Calculated properties

With DFT (r2SCAN), we obtain for a F dopant on a S site in WMoO2S2 (P-6m2) (substituted fraction x = 1/8) (remark: doubtful: the average over energy may be far from the value at the Fermi level itself, and can even change the other way) a density of electronic states g(E) within roughly 0.4 eV on either side of the Fermi level of 0.148 states/eV per atom.
With DFT (PBEsol), we obtain for a Cl dopant on a N site in MoW2N3 (R32) (substituted fraction x = 1/12) a density of electronic states g(E) within roughly 0.4 eV on either side of the Fermi level of 0.474 states/eV per atom.
With DFT-LDA, we obtain for Ti2ZrCN2 (I4/mmm) a density of electronic states g(E) within roughly 0.4 eV on either side of the Fermi level of 0.371 states/eV per atom.
With DFT-LDA, we obtain for Bi substituting for Te (site 3 of 5) in Ge2InSbTe5 (P3m1) (1 in 20) a density of electronic states g(E) within roughly 0.4 eV on either side of the Fermi level of 0.338 states/eV per atom.